Simulation summary

a mean-field microkinetic model on rev-vdW-DF2 (worse than guessing on published processes) gives thermal ALD of CuAl2 on Al-terminated θ-CuAl2(001) from Cu(P(CH3)3)(acac), then Al(CH3)3 (doses: 10 Pa for 2 s then 100 Pa for 10 s, with 5 s purges, acac: acetylacetonate) (remark: this model missed its lab check; the precursor already loosens a ligand as it lands; the model has no sink for the precursor's carbon, so any that stays limits growth; saturation is unsure, as dense layers rebuild the surface; no growth of CuAl2, with solid Al2O3 favoured; that may be false, as this functional puts deposition too far uphill) a net areal density of Al atoms added per cycle at 200 °C of 0.00 atoms/nm² and a net areal density of Cu atoms added per cycle at 200 °C of 0.00 atoms/nm².
a mean-field microkinetic model on r2SCAN+rVV10//rev-vdW-DF2 (worse than guessing on published processes) gives thermal ALD of Al$_3$Ta on Al-terminated Al$_3$Ta(110) using TaCl$_5$ followed by Al(N(CH$_3$)$_2$)3 and then H$_2$ (doses: 10 Pa for 2 s then 100 Pa for 10 s then 100 Pa for 10 s, with 5 s purges) (remark: this model missed its lab check; saturation is unsure, as dense layers rebuild the surface; no growth of Al3Ta, with solid TaC favoured; that may be false, as this functional puts deposition too far uphill; not yet steady) a net areal density of Al atoms added per cycle at 100 °C of -0.0052 atoms/nm², a net areal density of Ta atoms added per cycle at 100 °C of 0.00 atoms/nm², a net areal density of Al atoms added per cycle at 200 °C of 0.00 atoms/nm² and a net areal density of Ta atoms added per cycle at 200 °C of 0.00 atoms/nm².
a mean-field microkinetic model on r2SCAN+rVV10//rev-vdW-DF2 (worse than guessing on published processes) predicts that thermal ALD of IrAl on Al/Ir-terminated IrAl(110) from Ir(EtCp)(cod), then AlH(CH3)2 (doses: 10 Pa for 2 s then 100 Pa for 10 s, with 5 s purges, cod: 1,5-cyclooctadiene) (remark: this model missed its lab check; the model has no sink for the precursor's carbon, so any that stays limits growth; no growth of IrAl, with solid C favoured; that may be false, as this functional puts deposition too far uphill; not yet steady) has a net areal density of Al atoms added per cycle at 200 °C of 0.00 atoms/nm², a net areal density of Ir atoms added per cycle at 200 °C of 0.0054 atoms/nm², a net areal density of Al atoms added per cycle at 300 °C of 0.00 atoms/nm² and a net areal density of Ir atoms added per cycle at 300 °C of 0.00 atoms/nm².
a mean-field microkinetic model on optB88-vdW//rev-vdW-DF2 (worse than guessing on published processes) gives thermal ABC-type ALD of RhAl (A = Rh(CH$_2$CHCH$_2$)$_3$, B = Al(CH$_3$)$_2$Cl, C = H$_2$) on Al/Rh-terminated RhAl(110) (doses: 10 Pa for 2 s then 100 Pa for 10 s then 100 Pa for 10 s, with 5 s purges) (remark: this model missed its lab check; the model has no sink for the precursor's carbon, so any that stays limits growth; self-limited growth) a net areal density of Al atoms added per cycle at 300 °C of 1.1 atoms/nm² and a net areal density of Rh atoms added per cycle at 300 °C of 1.1 atoms/nm².
a mean-field microkinetic model on RPBE//rev-vdW-DF2 (worse than guessing on published processes) predicts that thermal ALD of TiAl on Al-terminated γ-TiAl(110) from TiCl4, then Al(CH3)2Cl, then H2 (doses: 10 Pa for 2 s then 100 Pa for 10 s then 100 Pa for 10 s, with 5 s purges) (remark: this model missed its lab check; saturation is unsure, as dense layers rebuild the surface; etching; that may be false, as this functional puts deposition too far uphill; the amount may depend on the film's assumed reach; etching may be this functional's error) has a net areal density of Al atoms added per cycle at 200 °C of -5.6 atoms/nm² and a net areal density of Ti atoms added per cycle at 200 °C of -5.6 atoms/nm².
a mean-field microkinetic model on RPBE//rev-vdW-DF2 (worse than guessing on published processes) predicts that thermal ABC-type ALD of RuAl (A = RuH$_2$(PF$_3$)$_4$, B = Al(CH$_3$)$_2$Cl, C = H$_2$) on Al-terminated RuAl(100) (doses: 10 Pa for 2 s then 100 Pa for 10 s then 100 Pa for 10 s, with 5 s purges) (remark: this model missed its lab check; growth from the precursor alone may be false; the cycles deposit an excess of the co-reactant's metal; the co-reactant alone keeps depositing its own metal) has a net areal density of Al atoms added per cycle at 300 °C of 2.5 atoms/nm², a net areal density of Ru atoms added per cycle at 300 °C of 0.00 atoms/nm², a net areal density of Al atoms added per cycle at 400 °C of 96 atoms/nm² and a net areal density of Ru atoms added per cycle at 400 °C of 0.00 atoms/nm².
a mean-field microkinetic model on rev-vdW-DF2 (worse than guessing on published processes) gives thermal atomic layer deposition of CoAl on Al/Co-terminated CoAl(110) using Co(Me-amd)2 followed by AlI$_3$ and then H$_2$ (doses: 10 Pa for 2 s then 100 Pa for 10 s then 100 Pa for 10 s, with 5 s purges, Me-amd: N,N'-dimethylacetamidinate) (remark: this model missed its lab check; the model has no sink for the precursor's carbon, so any that stays limits growth; by-products leave only because the model's crowding weakens their binding; self-limited growth, off the film's composition, with solid C favoured) a net areal density of Al atoms added per cycle at 300 °C of 0.66 atoms/nm² and a net areal density of Co atoms added per cycle at 300 °C of 3.5 atoms/nm².
a mean-field microkinetic model on r2SCAN+rVV10//rev-vdW-DF2 (worse than guessing on published processes) gives thermal ABC-type ALD of Al3Ti (A = TiCl4, B = AlCl3, C = H2) on Al-terminated Al3Ti(110) (doses: 10 Pa for 2 s then 100 Pa for 10 s then 100 Pa for 10 s, with 5 s purges) (remark: this model missed its lab check; saturation is unsure, as dense layers rebuild the surface; no growth of Al3Ti; that may be false, as this functional puts deposition too far uphill) a net areal density of Al atoms added per cycle at 100 °C of 0.00 atoms/nm² and a net areal density of Ti atoms added per cycle at 100 °C of 0.00 atoms/nm².
a mean-field microkinetic model on r2SCAN+rVV10//rev-vdW-DF2 (worse than guessing on published processes) predicts that thermal ALD of NiAl on Al/Ni-terminated NiAl(110) from Ni(CH2CHCH2)Cp, then AlH3(N(CH3)3) (doses: 10 Pa for 2 s then 100 Pa for 10 s, with 5 s purges) (remark: this model missed its lab check; the model has no sink for the precursor's carbon, so any that stays limits growth; the cycles deposit an excess of the co-reactant's metal, off the film's composition, with solid C favoured; the co-reactant alone keeps depositing its own metal) has a net areal density of Al atoms added per cycle at 400 °C of 3.8e+06 atoms/nm² and a net areal density of Ni atoms added per cycle at 400 °C of 0.45 atoms/nm².
a mean-field microkinetic model on rev-vdW-DF2 (worse than guessing on published processes) predicts that thermal ALD growth of Al$_3$Sc (ScCl$_3$ → AlH$_3$(N(CH$_3$)$_3$)) on Al$_3$Sc(111) with mixed Al/Sc termination (doses: 10 Pa for 2 s then 100 Pa for 10 s, with 5 s purges) (remark: this model missed its lab check; some by-products' volatility is assumed; saturation is unsure, as dense layers rebuild the surface; the cycles deposit an excess of the co-reactant's metal; the co-reactant alone keeps depositing its own metal; growth may be false, as a reactant would probably just condense) has a net areal density of Al atoms added per cycle at 100 °C of 230000 atoms/nm², a net areal density of Sc atoms added per cycle at 100 °C of 0.00 atoms/nm², a net areal density of Al atoms added per cycle at 200 °C of 9.1e+06 atoms/nm² and a net areal density of Sc atoms added per cycle at 200 °C of 0.029 atoms/nm².